Calculated properties

1. rhombohedral TiZrPb₂O₆ in R3m, #160, Sb_Pb center, at the 3a Wyckoff position with 9 O nearest neighbours, average distance 2.77 Å: hybrid DFT (HSE06) (remark: this charge state isn't settled) distance between Sb and its nearest neighbor O in the -1 charge state 2.10 Å, displacement of Sb from the lattice site in charge state -1 0.26 Å